Calculated properties

r2SCAN predicts that elemental ruthenium (Fm-3m) (under a constant hydrostatic pressure of 4 GPa, in tension along [100], other stresses relaxed, stress and strain counted from the hydrostatic state) (remark: past the first instability in r2SCAN) has a ΔH at tensile strain ε = 7.5% of 77.4 meV/atom, a ΔH at tensile strain ε = 10% of 135.2 meV/atom, a ΔH at tensile strain ε = 12.5% of 206.0 meV/atom, a ΔH at tensile strain ε = 15% of 287.8 meV/atom, a ΔH at tensile strain ε = 17.5% of 377.6 meV/atom and a ΔH at tensile strain ε = 20% of 472.6 meV/atom.
r2SCAN predicts that platinum dialuminide (Fm-3m) (fluorite-type structure, under a constant hydrostatic tension of 2 GPa, in tension along [100], other stresses relaxed, stress and strain counted from the hydrostatic state) (remark: past the first instability in r2SCAN) has a ΔH at tensile strain ε = 10% of 43.9 meV/atom, a ΔH at tensile strain ε = 12.5% of 66.2 meV/atom, a ΔH at tensile strain ε = 15% of 92.8 meV/atom, a ΔH at tensile strain ε = 17.5% of 123.7 meV/atom, a ΔH at tensile strain ε = 20% of 158.9 meV/atom and a ΔH at tensile strain ε = 22.5% of 198.9 meV/atom.